DFT results

According to PBEsol, the (11-20) surface of MgHgZn2S4 in P3m1 (7.8 Å film) has a conduction band minimum below the vacuum level of 4.1 eV. According to rSCAN, TaVB4 in Immm has an E_form of -0.7 eV per atom.